Simulation summary

Task: estimate the r²SCAN result for rhombohedral NiRuF₆ (space group R3̄, rhombohedral).
Answer: shear modulus 33 GPa and elastic modulus 78 GPa

Q: What does r²SCAN give for hexagonal Ti₅Si₃N (space group P6₃/mcm, hexagonal)?
A: The density ρ is 4.59 g/cm³, the energy relative to competing phases is -22 meV atom⁻¹, the E_coh is 5.78 eV atom⁻¹ and the DOS(EF) is 0.43 per eV per atom.

Task: estimate the r2SCAN+U result for rhombohedral V₂(SO₄)₃.
Answer: maximum on-site magnetic moment 1.57 μB, net magnetization 0.21 T and energy of the lowest non-ferromagnetic order relative to the ferromagnetic state 1 meV per magnetic atom

Task: estimate the r²SCAN result for tetragonal Li₈Mg (space group I4/mmm, tetragonal).
Answer: shear modulus 6 GPa and elastic modulus 16 GPa

Task: estimate the Ziman's formula (on r2SCAN's electron-phonon coupling, with PBEsol's spin-orbit correction) result for Ca2GaSn (space group Amm2).
Answer: temperature coefficient of the phonon-limited resistivity at room temperature (r2SCAN, with any spin-orbit correction) 0.352 % per K

Task: estimate the r2SCAN+rVV10 result for tetragonal Li₂MgGeTe₄ (space group I4̄, tetragonal).
Answer: density ρ 4.17 g/cm³, energy relative to competing phases 25 meV atom⁻¹ and E_coh 3.09 eV atom⁻¹

Q: What does HSE06+TS give for tetragonal Hf₃Se₂ (space group I4/mmm, tetragonal) (scheme: MBD-FI, parts: layers)?
A: The E_exf (HSE06+TS) is 73.5 meV Å⁻².

Task: estimate the r2SCAN, with independent particles result for Th2PbC (space group P63/mmc).
Answer: k (film, λ = 193 nm) 1.89, optical constant n of the film at a wavelength of 193 nm 1.39 and film thickness required to reach an optical density of 3 at 193 nm 58 nm

Task: estimate the r²SCAN result for Ruddlesden-Popper Sr₃Fe₂O₇.
Answer: energy width ΔE of the transparent range above the lowest plasmon resonance 0.00 eV, energy width of the hyperbolic regime 0.41 eV, CIE 1976 a,b chroma 9, color coordinate L* 63, a* (redness/greenness) -6 and b* component in CIE L*a*b* color space -6

Task: estimate the r²SCAN result for orthorhombic Th₄ZnGa₃ (space group Imm2, orthorhombic).
Answer: density ρ 9.74 g/cm³, energy relative to competing phases 16 meV atom⁻¹, E_coh 4.71 eV atom⁻¹ and DOS(EF) 0.50 per eV per atom

Q: What does r2SCAN+U give for rhombohedral Mg₂MnWO₆ (space group R3, rhombohedral)?
A: The density ρ is 5.88 g/cm³ and the energy relative to competing phases is 31 meV atom⁻¹.

Q: What does r²SCAN give for rhombohedral SrBON (space group R3̄c, rhombohedral)?
A: The bulk elastic modulus is 96 GPa.

Task: estimate the r2SCAN+U result for orthorhombic Ba₂Sr₆MnTi₇O₂₄ (space group Cmm2, orthorhombic).
Answer: volume 12 Å³/atom

Task: estimate the Eliashberg theory (on r2SCAN's linear response, with PBEsol's spin-orbit correction) result for hexagonal Zr₂SnN (space group P6₃/mmc, hexagonal).
Answer: λ⟨ω²⟩ (r2SCAN, with any SOC correction) 508 meV² and ω_log (r2SCAN, with any SOC correction) 22.6 meV

Q: What does an optimally tuned hybrid (PBE-based) give for Sr3Ga2As4 (space group C2/c)?
A: The tuned fraction of short-range exact exchange is 24.6 % and the quadratic spread of the Wannier function used to tune the functional is 3.48 Å².

Q: What does r²SCAN give for triclinic DyMoO₄Br (space group P1̄, triclinic)?
A: The bulk elastic modulus is 39 GPa.